Within r2SCAN+rVV10, Al(111) slab, initially bare, with N surface coverage of 1.2 atoms per square nanometre (0.83 nm^2 surface supercell) (remark: a rebuilt layer, which a real surface needn't reach; from a provisional projection) is found to have an average N–Al ICOHP of added N bonded to 4 Al of -5.14 eV and an average N–Al ICOBI of added N atoms coordinated to 4 Al of 0.57.